- KHgAlBr4 (space group Imma, #74): r²SCAN+rVV10 K 3p orbital occupancy per atom 6.0, normalized first moment of the occupied K 3p projected density of states about the VBM -13.61 eV, Hg 5d orbital occupancy per atom 10, normalized first moment of the occupied Hg 5d projected density of states about the VBM -4.64 eV, Al 3p orbital occupancy per atom 1.5, Br 4p orbital occupancy per atom 5.5
- Sr3TeO4Br2 (space group Amm2, #38): r2SCAN meta-GGA electron effective mass m* 1.10 mₑ
- MgIr4B3 (space group Pmmm, #47): r2SCAN meta-GGA volume 11.8 A^3/atom
- YbYGe2O7 (space group C2, #5): r2SCAN meta-GGA density-of-states mass of conduction electrons 13 mₑ, effective conduction band density of states (300 K) 1.2e+21 per cm³, splitting between the lowest CB and the next like-spin CB 3.02 eV, spin splitting between the conduction band edges 3.11 eV, hole mass 44 mₑ, density-of-states mass md* for holes 18 mₑ